[PBEsol on r²SCAN+rVV10 geometries] a free-standing (011) film of 8 cation layers cut from polar orthorhombic (Pca21) HfO2, polar axis c, at +1.5% biaxial strain, with 1 × (OH⁻ added on the positive face and H⁺ added on the negative face) per 38 Å² cell (remark: not checked against measurements): surface energy σ (mean of both faces, relative to the equally strained crystal and free H2O at 0 K) = 1.16 J m-2, energy relative to the bulk monoclinic (P21/c) phase without strain and free H2O at 0 K = 424.1 meV per cation, relative energy of the identically strained bulk counterpart (unstrained monoclinic P21/c bulk taken as zero) = 76.9 meV per cation, H2O uptake energy of the bare film, normalised to the number of charge pairs placed on its faces (negative if favourable) = -2.541 eV
[LAK on r²SCAN geometries] melt-quenched amorphous InGaZnO4 (quench rate 270 K/ps), 24 Ga atoms, defect-free, melt-quenched sample 5 (remark: such values missed their lab check; a learned potential made the glass): average magnitude of the ⁷¹Ga quadrupole coupling constant C_Q over all Ga atoms = 19.2 MHz, ⁷¹Ga QCC C_Q (mean magnitude over the 16 atoms with oxygen coordination number 4) = 18.5 MHz, ⁷¹Ga QCC C_Q (mean magnitude over the 8 atoms with oxygen coordination number 5) = 20.8 MHz
[DFT (r2SCAN)] TiN in Fm-3m, freestanding nanowire (growth direction [110], diameter 0.98 nm), wire stoichiometry Ti12N12, 24 atoms in the 1D unit cell (remark: a lower magnetic state may have been missed; magnetic here, unlike the bulk, perhaps spuriously): g(E_F), electronic density of states per atom at the Fermi level = 0.292 states/(eV atom)
[ωB97X-D3(BJ)] gaseous LaCp2, name: bis(cyclopentadienyl)lanthanum: shortest centre–ligand La–C bond distance = 2.720 angstrom, maximum La–C distance (central atom to ligand) = 2.802 angstrom, angle between the La–Cp centroid vectors = 131 °